Calculated properties

r2SCAN+rVV10 run on bare (1̄11) surface of monoclinic ZrO₂, ligand transfer O* + Htfac → O-H* + tfac* (tfac = trifluoroacetylacetonate), which hands tfac to a top Zr atom (originally bonded to 6 O), 1.33 nm² cell (remark: not checked against measurements; no saddle was found; the barrier from the intact adsorbed state is unknown) finished: E_TS − E_IS = 0.00 eV
r2SCAN+rVV10 run on (101)-oriented alpha-cristobalite SiO₂ with a silanol number of 4.9 OH/nm2 (all single silanols), reaction O-H* + BCl3 + pyridine → O-BCl2* + pyridine·HCl (first ligand exchange), 1.63 nm² cell (remark: this method missed its lab check on barriers; a higher saddle may lie on the way; the saddle covers only a later part of the step) finished: activation energy measured from the first image of the path = 0.12 eV, transition-state energy relative to the separated reactants = -2.57 eV, overall barrier E_b (biggest climb from any state to a downstream state, up to and including desorption) = 1.53 eV
r2SCAN+rVV10 run on Mo(110) surface, no adsorbates or surface termination groups, reaction CoCp2 → Co(C5H5)* + C5H5* (dissociative adsorption), 1.12 nm² cell (remark: this method missed its lab check on barriers; a higher saddle may lie on the way; crowded by its periodic images; the saddle covers only a later part of the step; the saddle covers only part of the step) finished: activation barrier relative to an intermediate = 1.16 eV, transition-state energy relative to the separated reactants = -3.42 eV, reverse activation energy = 1.61 eV
r2SCAN+rVV10 run on hydroxylated alpha-Al₂O₃ (0001) surface with 15.3 bridging OH groups per square nanometre, reaction O-H* + (O)2Al(OiPr)* → (O)3Al* + iPrOH (later ligand exchange; following O-H* + AlMe2(OiPr) → O-AlMe(OiPr)* + CH4 and then O-H* + O-AlMe(OiPr)* → (O)2Al(OiPr)* + CH4; the grafted Al is bonded to two O and one OH of the surface), 1.37 nm² cell (remark: this method missed its lab check on barriers) finished: barrier height = 0.72 eV, barrier for the back reaction of the adsorbed products = 0.31 eV, max(E_j − E_i) over all states i and later states j of the reaction path, including the desorbed state = 1.90 eV
r2SCAN+rVV10 run on bare β-Si3N4(10-10), etch step CCl4(g) → CCl3 (near the surface, with no covalent bond to it) + Cl (on 1 Si), with the surface's N-Si and N-Si parted (CCl4 breaking its C-Cl bond), 1.32 nm² cell (remark: not checked against measurements; no saddle was found) finished: reaction barrier relative to the initial structure of the pathway = 0.00 eV
rev-vdW-DF2//r2SCAN+rVV10 run on bare (111) surface of cubic bixbyite Y₂O₃, etch step *Y + *OH + HF(g) → *Y-F + H2O(g) (HF turning OH into H2O; once the site has reacted with 1 HF), 1.94 nm² cell (remark: not checked against measurements; a higher saddle may lie on the way; the barrier may be largely the molecule's release from another site) finished: activation energy from the adsorbed state = 1.02 eV, transition-state energy relative to the separated reactants = -0.08 eV, transition-state energy relative to the adsorbed products = 1.26 eV
HSE06-D3(BJ)//r2SCAN+rVV10 with a CCSD(T) cluster correction run on H-covered Ge(110) surface, apart from the reacting sites, reaction I* + H* → HI(g) (recombinative desorption) at two bonded surface atoms (Ge-I and Sn-H), 1.36 nm² cell (remark: r2SCAN+rVV10 missed its lab check on barriers) finished: barrier height = 1.75 eV, barrier for the back reaction of the adsorbed products = 0.18 eV, max(E_j − E_i) over all states i and later states j of the reaction path, including the desorbed state = 2.01 eV
RPBE//r2SCAN+rVV10 run on amorphous InGaZnO₄ with 6.9 × 10¹⁴ OH groups/cm², reaction OH* + EtSH → SEt* + H2O (surface group's replacement), 1.16 nm² cell (remark: not checked against measurements; one patch of a glass that a learned potential made) finished: activation energy from the adsorbed state = 0.46 eV, transition-state energy relative to the separated reactants = 0.84 eV, transition-state energy relative to the adsorbed products = 0.64 eV
r2SCAN+rVV10 run on adsorbate-free wurtzite-type ZnO(101̄0), etch step SOCl2(g) → Cl (on 2 Zn) + SOCl (on 1 O and 1 Zn), with the surface's Zn-O formed, and Zn-O parted (SOCl2 breaking its S-Cl bond), 1.34 nm² cell (remark: not checked against measurements; no saddle was found; the barrier from the intact adsorbed state is unknown) finished: reaction barrier relative to the initial structure of the pathway = 0.00 eV
RPBE//r2SCAN+rVV10 run on Si(100)-(2×1), with one H on each dimer atom, etch step (*Si)2(*SiH)Si• + SF6(g) → (*Si)2(*SiH)SiF + SF5(g) (the dangling bond taking F from SF6), 1.18 nm² cell (remark: r2SCAN+rVV10 missed its lab check on barriers; semilocal DFT tends to lower or remove radicals' barriers) finished: activation energy from the adsorbed state = -0.03 eV, transition-state energy relative to the separated reactants = 0.15 eV, transition-state energy relative to the adsorbed products = 1.85 eV, max(E_later − E_earlier) over all pairs of states on the reaction pathway, desorption included = 0.18 eV
rev-vdW-DF2//r2SCAN+rVV10 run on GaF₃(011̄2), fivefold site, ligand transfer F* + HCOOH → HCOO* + HF, which hands HCOO to a top Ga atom (originally bonded to 5 F), 2.01 nm² cell (remark: r2SCAN+rVV10 missed its lab check on barriers; a lower path may exist) finished: activation energy from the adsorbed state = 1.22 eV, transition-state energy relative to the separated reactants = -0.42 eV, E_TS − E_products(ads) = 1.76 eV, largest cumulative energy rise from any state to a later one on the reaction and desorption pathway = 1.22 eV
rev-vdW-DF2//r2SCAN+rVV10 run on Si0.5Ge0.5(100)-(2×1), with one Cl on each dimer atom, etch step (*Si)SiCl3 + H(g) → *Si• + SiHCl3(g) (H• breaking the last Si-Si back bond; once the site has reacted with 2 Cl2), at a site where one Si atom starts bonded to Cl at 2.05, Cl at 2.06, Cl at 2.06, Si at 2.46 Å, 1.22 nm² cell (remark: r2SCAN+rVV10 missed its lab check on barriers; includes the strain of a crowded layer; one random arrangement of the alloy; semilocal DFT tends to lower or remove radicals' barriers; the saddle covers only part of the step) finished: activation energy from the adsorbed state = 0.22 eV, transition-state energy relative to the separated reactants = 0.16 eV, E_TS − E_products(ads) = 3.68 eV, largest cumulative energy rise from any state to a later one on the reaction and desorption pathway = 0.29 eV
r2SCAN+rVV10 run on clean InN(0001̄) with a 2×2 In-adatom reconstruction, reaction N2H4(g) → NH2* + NH2* (dissociative adsorption; NH2 goes to the In adatom and NH2 to the N rest atom) at an adatom and the nearest rest atom (bare In and bare N), 1.30 nm² cell (remark: this method missed its lab check on barriers) finished: activation energy from the adsorbed state = 1.24 eV, transition-state energy relative to the separated reactants = -0.28 eV, reverse activation energy = 2.13 eV
HSE06-D3(BJ)//r2SCAN+rVV10 run on amorphous Ta2O5 with 4.7 OH per nm², reaction O-H* + O-AlMe(OiPr)* → (O)2Al(OiPr)* + CH4 (later ligand exchange; following O-H* + AlMe2(OiPr) → O-AlMe(OiPr)* + CH4; the grafted Al is bonded to one O and one OH of the surface), 1.27 nm² cell (remark: r2SCAN+rVV10 missed its lab check on barriers; may be largely strain; one patch of a glass that a learned potential made) finished: barrier height = 0.93 eV, barrier for the back reaction of the adsorbed products = 1.51 eV
PBE0-D3(BJ) on r2SCAN+rVV10 geometries run on vitreous CaMgSi₂O₆, reaction Mg-O + NH3 → Mg-NH2 + H-O of one molecule with one Mg-O bond, at one 1.96 Å bond picked as typical, with the attacked Mg bonded to 4 O, and the leaving O to 1 Si, 1 Mg and 1 Ca at angles of 104° and 127° to the bond (remark: barely checked against measurements; a learned potential made the glass; other bonds change too; probably about 0.2 eV too low, to judge by coupled cluster on molecules; the search is unsure in glasses with a metal; includes the molecule's move from another atom, where it may react more easily; the attacked bond doesn't fully break) finished: activation energy E_a from the lowest-energy pre-reaction state at the bond = 1.71 eV
HSE06-D3(BJ)//r2SCAN+rVV10 with a ωB97M-V cluster correction run on hydrogen-terminated germanium (110) with one Ge-H bond per top-layer atom, etch step (*Ge)(*GeH)GeBr2 → the surface without it + GeBr2(g) (GeBr2 leaving; once the site has reacted with 1 HBr), 1.36 nm² cell (remark: r2SCAN+rVV10 missed its lab check on barriers) finished: ΔE‡ = 1.20 eV, transition-state energy relative to the adsorbed products = 1.10 eV, max(E_later − E_earlier) over all pairs of states on the reaction pathway, desorption included = 1.20 eV